[rev-vdW-DF2 with spin-orbit coupling] a 6-layer stack of MoS2 in AbA BcB CaC AbA CaC BcB stacking, sites lettered from the bottom, anions in capitals (remark: not checked against measurements): fraction of the CBM probability density in layer 5 from the bottom = 5 %, fraction of the CBM probability density in layer 6 from the bottom = 2 %